Calculated properties

ZrTiSiGe in Pm, neutral carbon interstitial (Cᵢ), 32-atom cell, chemical potentials of the pure elements; PET-OMat-S (machine-learned potential); defect formation energy 1.77 eV
In4SbP3 in P-43m, S substituting for P, 1 in 12; DFT (r2SCAN); ΔE_sub 0.00 eV
CaMg2AsN in C2/m; DFT (PBE); computed band gap 0.65 eV
ordered MoSe₁.₅Te₀.₅ in P3̄m1; PBE+D3(BJ); a-axis length 3.332 Å; cell length c 25.96 Å
LiPd (112̄0) surface in P6̄m2, thickness t = 8.2 Å; DFT (PBE); work function Φ 3.53 eV
Si3Ge in P-4m2; DFT (PBEsol); Γ-point frequency of the computational cell's topmost phonon branch 486.9 cm⁻¹; ΔH_mix from the Fd3̄m end members Ge and Si 13.46 meV/atom
CoAg₂Sn₂ in P6̄m2; r2SCAN+rVV10; computed band gap 0.00 eV
Ga₃PAs₂ in Cm; DFT (PBE); V/N 22.7 Å3/atom
NbSi3C4 in P3m1, neutral C vacancy (site 2 of 4), 32-atom cell; GFN1-xTB (tight binding); density of states within about 0.4 eV of the Fermi energy 0.543 states/eV per atom
InGaAl₂N₄ in Cm; DFT (PBEsol); V/N 11.9 Å3/atom
AuCuSnBi (112̄0) surface in P3m1, thickness t = 8.7 Å; DFT (PBEsol); surface energy σ 0.71 J/m²
CuAu-I-type NiMn (110) surface, thickness t = 8.2 Å; DFT (PBE); magnetic moment 2.20 μB per atom
Mg₃VN₃ in Cmcm, sulfur incorporated on the nitrogen sublattice (S_{N}) (5-fold site), 1 of 12 replaced; DFT (PBE) (remark: doubtful: it includes the strain energy of another functional's geometry); ΔE_sub 0.99 eV
Bi₂O₂Se (101) surface in I4/mmm, thickness t = 11.1 Å; PBE+D3; computed band gap 1.39 eV
ordered Si₀.₅Ge₀.₅ (010) surface in Cm, H-terminated 5.9 Å slab; PBE0@PBE; computed band gap 2.79 eV; vs experimental value: Si0.5Ge0.5 (alloy, amorphous): optical gap = 1.43 eV (film, hydrogenated a-Si,Ge:H, about 50 at.% Ge, magnetron sputtered, Tauc plot)
In₂GaSb₂As (010) surface in Cm, thickness t = 4.5 Å; PBE+D3(BJ); EA 3.55 eV